Q: What does HSE06 give for a (110) slab of TaRh4Al5 [P4/mmm] (4.2 Å slab) (remark: doubtful: it includes the strain energy of another functional's geometry)?
A: The surface energy per unit area is 2.10 J m-2.

Q: What does r2SCAN give for a (001) slab of Mg6Pt5Ag [P2/m] (20.5 Å slab)?
A: The surface energy per unit area is 1.29 J m-2.

Task: estimate the r2SCAN+D3(BJ)-ATM result for the (010) surface of CaP4 [P21/c] (5.2 Å film).
Answer: surface energy per unit area 0.84 J m-2

Q: What does PBEsol give for a (311) slab of Pu3Ga [Pm-3m] (4.0 Å slab) (remark: not the ground state)?
A: The surface energy per unit area is 1.46 J m-2.